First-principles data

rev-vdW-DF2 predicts that the band of the bend of SiH bonded to three Si (10 modes per cell) at the reacting site before the step Si-H* + MoCl5 → Si-MoCl4* + HCl on Si(100)-(2×1)-H phase with all dimers doubly occupied as H–Si–Si–H (1.2 nm² supercell) (remark: not checked against measurements) has a surface-normal component of the infrared intensity per cell of 0.9 km/mol.